Calculated properties

We ran r²SCAN with HSE06's shift on hafnium lanthanum magnesium oxynitride glass (Hf₀.₅₂La₀.₃₉Mg₀.₀₉O₀.₉₄₉N₀.₅₁₁) (remark: a learned potential made the glass) and found that its calculated Tauc gap is 3.440 eV and its refractive index at 633 nm is 2.280.